PBEsol run on α-cristobalite SiO2(101) with 4.9 single silanols per nm², band of the Hf-O stretch of O bonded to Hf and O (mixed with the bend of OH bonded to Hf and Si; 2 modes per cell) at the reacting site after the step O-HfCl3* + H2O2 → O-HfCl2(OOH)* + HCl (earlier: HfCl4 binds at O-H and loses Cl as HCl), 1.6 nm² cell (remark: the product may have lower forms) finished: d_avg of the bonds involved in the stretching mode = 2.054 Å